Computed values

formula; symmetry; functional; plasma energy ħω_p [eV]; root-mean-square Fermi velocity [×10⁵ m/s]; λ × ρ0 [×10⁻¹⁶ Ω m²]; plasma frequency along the direction where it is lowest [eV]; largest principal plasma frequency [eV]; resistivity scaling figure of merit ρλ for the best axis [×10⁻¹⁶ Ω m²]
La3Pd3Si; C2/m; r2SCAN; 2.59; 3.04; 24.4; 2.01; 2.91; 18.0
AsBa2GePt6; R-3m; r2SCAN; 3.41; 4.92; 22.3; 2.24; 3.87; 17.6